compound & space group & method & remark & formation energy per atom [eV/atom] \\
\hline
Pb2MgSe3 & P-3m1 & PBEsol & - & -0.75 \\
rhombohedral LuN$_{2}$Sc & R3m & PET-MAD-S 1.6 (machine-learned potential) & - & -2.17 \\
cubic CFe$_{3}$Pd & Pm$\bar{3}$m & MS-PBEl & - & 0.10 \\
cubic GeInSb & P2$_{1}$3 & HSE06 & - & 0.25 \\
tetragonal InLuSc & P4/nmm & PET-OMAD-S (machine-learned potential) & - & -0.32 \\
rhombohedral BiMg$_{2}$O$_{6}$Sb & R$\bar{3}$ & PBEsol & - & -1.93 \\
monoclinic AuCu$_{2}$PdPt & Cm & BEEF-vdW & - & -0.09 \\
Hg3ZnSeS2Te & Cm & HSE06 & - & -0.39 \\
cubic IrNbTa$_{2}$ & Fm$\bar{3}$m & HSE06 & doubtful: it includes the strain energy of another functional's geometry & -0.52 \\
hexagonal SnTe$_{2}$Ti$_{6}$ & P$\bar{6}$2m & WC & doubtful: it includes the strain energy of another functional's geometry & -0.39 \\
tetragonal ordered In$_{0.75}$Ga$_{0.25}$Sb & I$\bar{4}$2m & MACE-MPA-0 (machine-learned potential) & - & -0.13 \\
trigonal CdO$_{8}$S$_{2}$Sr & P$\bar{3}$m1 & PBEsol & - & -1.86 \\